crystal & system & method & remark & s-like net spin within the atom's PAW radius [electrons] & l = 1 projected spin population in the atom's PAW augmentation sphere [electrons] \\
\hline
amorphous InGaZnO$_4$ generated with a cooling rate of 270 K/ps & O atom (neighbours Ga at 1.86 Å (which has 4 O), In at 2.04 Å (3 O), Zn at 2.06 Å (4 O); 2.55 Å from the defect) at an O vacancy holding one H (charge 0; as H on metal; the missing O was bonded to 2 In, 1 Ga and 1 Zn; nearest metals Ga at 1.8 Å, Zn at 1.8 Å, In at 2.3 Å, In at 3.5 Å and In at 3.6 Å) & r²SCAN & a learned potential made the glass; this form is never the stable one in HSE06 & 0.005 & 0.091 \\